ZnGa2GeP4 (space group I-42m), (1 1 0)-oriented surface | r²SCAN | surface energy: 0.91 J/m²
AgScS2 (space group R-3m), (10-11)-oriented surface | r²SCAN | surface energy: 0.51 J/m²
GaSiPN4 (space group Cc), (1 3 0)-oriented surface | r²SCAN (remark: may be polar) | surface energy: 2.33 J/m²
Mg4HgCd2ZnSb16 (space group P1), (1 -1 0)-oriented surface | r2SCAN+rVV10 | surface energy: 0.39 J/m²
ScZr7Ru (space group R3), (2-1-13) surface | r²SCAN | surface energy: 1.63 J/m²
cation-ordered wurtzite Zn3WN4, (1 2 0)-oriented surface | r²SCAN | surface energy: 1.07 J/m²
MoZnAs2 (space group R3m), (10-11)-oriented surface | r²SCAN | surface energy: 0.68 J/m²
Li13Cr3Mn2Si10HF10 (space group P4mm), (0 0 1)-oriented surface, spin-restricted | r²SCAN | surface energy: 0.27 J/m²
LiRu7N (space group Amm2), (0 1 0)-oriented surface | r²SCAN | surface energy: 0.99 J/m²
Re3C (space group R-3c), (10-17)-oriented surface | r²SCAN | surface energy: 2.85 J/m²
TlCu3In6SiTe13 (space group R3), (0001)-oriented surface | r2SCAN+rVV10 (remark: may be polar) | surface energy: 0.48 J/m²
SrSnIr2O6 (space group C2/m), (001) surface | r²SCAN (remark: may be polar) | surface energy: 1.25 J/m²
KLaCd2Te2S2 (space group P-3m1), (01-13)-oriented surface | r2SCAN+rVV10 | surface energy: 0.47 J/m²
Fe5AlB2 (space group I4/mcm), (1 1 4)-oriented surface | r²SCAN | surface energy: 2.23 J/m²
NaPrFeAlO6 (space group P21/m), (1 1 -1)-oriented surface | r²SCAN (remark: may be polar) | surface energy: 1.23 J/m²
BaSr3In6Ga2Ge15 (space group R3), (21-31) surface | r²SCAN (remark: perhaps lowered by a distortion) | surface energy: 0.70 J/m²
TlAgGeTe3 (space group Cc), (1 0 0)-oriented surface | r²SCAN | surface energy: 0.10 J/m²
K5InSe4 (space group Pbca), (110) surface | r2SCAN+rVV10 (remark: perhaps lowered by a distortion) | surface energy: 0.24 J/m²
InSnSiAs (space group R3m), (01-12)-oriented surface | r2SCAN+rVV10 (remark: may be polar) | surface energy: 0.96 J/m²
YInAl (space group P63/mmc), (11-28)-oriented surface | r²SCAN | surface energy: 1.06 J/m²
ScAs (space group P63/mmc), (10-10)-oriented surface | r²SCAN | surface energy: 0.72 J/m²
alpha-Na2MoO4, (1 0 0)-oriented surface | r²SCAN | surface energy: 0.52 J/m²
TlCd4O4 (space group I4/m), (3 2 1)-oriented surface | GGA-PBEsol | surface energy: 0.48 J/m²
Rb3AsTe3 (space group C2/c), (111) surface | r2SCAN+rVV10 | surface energy: 0.26 J/m²
HfSn3O8 (space group P2/m), (1 0 0)-oriented surface | r²SCAN | surface energy: 1.48 J/m²
Li2HfPt2Au (space group P4/mmm), (1 0 3)-oriented surface | r²SCAN | surface energy: 1.29 J/m²
Cs3KSe4 (space group Immm), (1 0 1)-oriented surface | r2SCAN+rVV10 | surface energy: 0.25 J/m²
LaGdAl2O6 (space group R32), (01-18) surface | r²SCAN | surface energy: 1.63 J/m²
Na7Ge3Se7 (space group P-1), (010) surface | r2SCAN+rVV10 | surface energy: 0.40 J/m²
NaTaO2 (space group P21/m), (1 0 -2)-oriented surface | r²SCAN | surface energy: 1.17 J/m²
TaCuSi (space group P4/nmm), (110) surface | r²SCAN | surface energy: 2.01 J/m²
CuGaS2 (space group Pca21), (012) surface | r²SCAN | surface energy: 0.59 J/m²